Simulation summary

gaseous Ir(acac)(chd) (name: (acetylacetonato)(1,3-cyclohexadiene)iridium) was studied in G0W0@ωB97X-D3(BJ)//ωB97X-D3(BJ) (remark: not checked against measurements), where its binding energy of occupied level 7 (counted from the highest, with levels of like energy grouped) equals 11.4 eV, its binding energy of occupied level 8 (counted from the highest, with levels of like energy grouped) equals 12.0 eV, its binding energy of occupied level 9 (counted from the highest, with levels of like energy grouped) equals 12.5 eV, its binding energy of occupied level 10 (counted from the highest, with levels of like energy grouped) equals 12.5 eV, its binding energy of occupied level 11 (counted from the highest, with levels of like energy grouped) equals 13.1 eV and its binding energy of occupied level 12 (counted from the highest, with levels of like energy grouped) equals 13.7 eV.
Within ωB97M-V/SMD//B3LYP-D4, Si–H bond cleavage in SiF3-H by NH2O⁻ in aqueous solution (3 further explicit waters, etchant at 1 mol/L, associative path) (remark: this method missed its lab check; no saddle was found, so a constrained structure stands in for it) is found to have an electronic energy of the first transition state relative to the separated reactants (Si-O forms) of -2.9 kJ/mol.